DFT results

Compound & Space group & System & Method & Remark & Result \\
\hline
Hf$_{2}$Ir$_{3}$Pt$_{3}$B$_{2}$ & #99 & - & GGA-PBE & - & a-axis lattice constant 3.971 Å; c 9.540 Å; density 17.01 g/cm3; average nearest-neighbor distance 2.229 Å \\
TaMo$_{2}$Cu$_{2}$Al$_{6}$ & #8 & - & GGA-PBE & - & cell volume per atom 15.0 Å³ per atom \\
Ba$_{2}$Sn$_{2}$O$_{5}$S & #47 & - & GGA-PBE & - & cell volume per atom 16.7 Å³ per atom \\
Ta$_{2}$NbN$_{3}$ & #155 & under biaxial strain of -0.8% in the (10$\bar{1}$0) plane & LDA & without LO-TO splitting & ω$_{max}$(Γ) 602 1/cm \\
Sn$_{2}$GeSi & #115 & - & GGA-PBEsol & - & cell volume per atom 27.7 Å³ per atom \\
InAuSb2 & P-4m2 & - & GGA-PBEsol & - & DOS within ~0.2 eV of E$_{F}$ 0.488 states/eV per atom; Fermi-surface average of v$_{F}$ 6.926 10⁵ m/s \\
ZnSnS$_{2}$ & #160 & - & r²SCAN & - & average electron effective mass 0.45 mₑ \\
BaTeF$_{6}$ & #43 & under uniaxial strain of +2% in the [010] direction, other dimensions fixed & HSE06@PBE & - & calculated energy gap 7.19 eV \\
CaSrRu$_{2}$O$_{6}$ & #44 & - & GGA-PBEsol & - & cell volume per atom 11.6 Å³ per atom \\
PbAl$_{2}$HfO$_{6}$ & #123 & external pressure of 4 GPa & RPBE & - & calculated energy gap 2.25 eV \\
NbTi$_{3}$Si$_{2}$Ge$_{2}$ & #47 & +2.25% shear deformation between [001] and [010] & GGA-PBEsol & - & average nearest-neighbor distance 2.595 Å; shortest Ti–X distance (X in the first shell) 2.572 Å; first-shell Ti bond distance (max.) 2.997 Å \\
Cr$_{3}$Fe$_{3}$Sn$_{2}$ & #187 & +2% [0001] uniaxial strain & vdW-DF-cx & - & DOS within ~0.2 eV of E$_{F}$ 0.709 states/eV per atom; spin polarization P close to the Fermi level 15.38 %; maximum local spin moment 2.200 Bohr magnetons \\
BaAl4 & I4/mmm & - & r²SCAN & - & cell volume per atom 23.7 Å³ per atom \\
MgGaB$_{2}$C$_{2}$ & #25 & - & PET-OMat-S (machine-learned potential) & - & cell volume per atom 10.9 Å³ per atom \\
Ge$_{2}$CO$_{2}$ & #119 & under biaxial strain of -0.5% in the (001) plane & PBE0@PBE & - & calculated energy gap 3.51 eV \\
BiSbSe$_{3}$ & #160 & - & GGA-PBEsol & - & cell volume per atom 25.6 Å³ per atom \\
Bi$_{3}$Sb$_{3}$SeS$_{2}$Te$_{6}$ & - & 2D sheet, ε$_{biax}$ = +0.8% in plane & PBE+D3(BJ) & doubtful & electron affinity (EA) 4.27 eV \\
VWSi$_{4}$ & #38 & - & PET-OMat-S (machine-learned potential) & - & G$_{H}$ 96.70 GPa; Young's modulus (Voigt–Reuss–Hill average) 246.4 GPa \\
AuCuO & #67 & - & GGA-PBEsol & - & density 10.34 g/cm3; average nearest-neighbor distance 1.902 Å; a-axis lattice constant 6.126 Å; unit-cell edge length b 6.808 Å; c 4.260 Å; mean bond length between the Au site and its 2 nearest neighbours 2.038 Å \\
Ta$_{2}$Zr$_{3}$C$_{5}$ & #187 & - & GGA-PBEsol & - & density 9.331 g/cm3; average nearest-neighbor distance 2.290 Å; a-axis lattice constant 3.144 Å; c 14.46 Å; mean bond length between the Zr site and its 6 nearest neighbours 2.361 Å \\
Cd$_{4}$TeS$_{3}$ & #215 & +2.4% [111] uniaxial strain & GGA-PBE & - & average electron effective mass 0.09 mₑ \\
Hg$_{2}$AsI & #156 & - & LDA & doubtful: it includes the strain energy of another functional's geometry & formation enthalpy -0.09 eV atom⁻¹ \\
V$_{5}$B$_{4}$C$_{2}$ & #65 & - & GGA-PBE & - & cell volume per atom 8.5 Å³ per atom \\
InGaSb$_{2}$ & #8 & ordered R3m structure & MACE-MPA-0 (machine-learned potential) & - & energy relative to the P1 ordering 7.944 meV atom⁻¹ \\
2H-WTe$_{2}$ & - & - & r²SCAN+rVV10 & - & average electron effective mass 0.44 mₑ \\
SnS$_{2}$ & - & 2D sheet, ε$_{biax}$ = +1.5% in plane & LDA & - & valence band maximum below the vacuum level 6.99 eV \\
WTiC$_{2}$ & #156 & - & PET-OMat-S (machine-learned potential) & - & elastic stiffness c11 294.1 GPa; elastic stiffness c12 320.5 GPa; elastic stiffness c13 92.88 GPa; elastic stiffness c33 171.1 GPa; elastic stiffness c44 76.03 GPa \\
GaAlN$_{2}$ & #156 & - & GGA-PBEsol & - & cell volume per atom 10.9 Å³ per atom \\
AgCu$_{2}$Al & #216 & - & r²SCAN & - & density 7.965 g/cm3; average nearest-neighbor distance 2.608 Å; a-axis lattice constant 6.022 Å; mean bond length between the Al site and its 8 nearest neighbours 2.608 Å \\
Pd$_{5}$Ge$_{2}$ & #166 & - & GGA-PBEsol & - & cell volume per atom 15.0 Å³ per atom \\
Mn$_{6}$InZnN$_{2}$ & #123 & - & SevenNet-0 (machine-learned potential) & - & compression modulus 68 GPa \\
Ge4Se3S & P-1 & - & rev-vdW-DF2 & - & cell volume per atom 22.9 Å³ per atom \\